{"formula": "M-phase (P21/c) ZrO2 (011) film with 8 layers of metal ions and vacuum on both sides", "case": "2 O replaced by 2 F apiece on each surface per 38 Å² cell", "xc": "r2SCAN+rVV10", "remark": "not checked against measurements", "bond length averaged over surface fluorine atoms attached to 1 cation [Å]": 1.89, "mean QTAIM charge of surface fluorine bonded to 1 cation [e]": -0.66, "⟨dM–F⟩ for surface μ_2-F [Å]": 2.11, "average net atomic charge (Bader) of surface fluorine with 2 cation neighbors [e]": -0.75, "⟨dM–F⟩ for surface μ_3-F [Å]": 2.27, "average net atomic charge (Bader) of surface fluorine with 3 cation neighbors [e]": -0.79}
{"formula": "antipolar Pbca HfO2 (001) slab in vacuum (6 cation layers)", "case": "reference cell for hkl: 10.0 × 5.2 × 5.0 Å, adsorbate loading per face: 2 HF per 52 Å²", "xc": "r2SCAN+rVV10", "remark": "not checked against measurements", "bond length averaged over surface fluorine atoms attached to 1 cation [Å]": 1.91, "mean QTAIM charge of surface fluorine bonded to 1 cation [e]": -0.70, "⟨dM–O⟩ for surface μ_3-O [Å]": 2.08, "average net atomic charge (Bader) of surface oxygen with 3 cation neighbors [e]": -1.27, "⟨dM–O⟩ for surface μ_4-O [Å]": 2.19, "average net atomic charge (Bader) of surface oxygen with 4 cation neighbors [e]": -1.35}
{"formula": "a free-standing (011) film of 6 cation layers cut from polar orthorhombic (Pca21) Hf0.5Zr0.5O2", "case": "polar axis c, Hf and Zr in alternate planes, with 1 × (F⁻ added on the positive face and O replaced by F on the negative face) per 37 Å² cell", "xc": "r2SCAN+rVV10", "remark": "not checked against measurements", "mean bond length of F bound to 1 cation (at the polarization's positive face) [Å]": 1.91, "mean Bader charge of F bound to 1 cation (at the polarization's positive face) [e]": -0.69, "mean cation–O bond length for 2-coordinate O on the positively polarized surface [Å]": 1.98, "mean net Bader charge of O coordinated to 2 metal atoms at the positive polar face [e]": -1.25, "mean cation–O bond length for 3-coordinate O on the positively polarized surface [Å]": 2.10, "mean net Bader charge of O coordinated to 3 metal atoms at the positive polar face [e]": -1.29}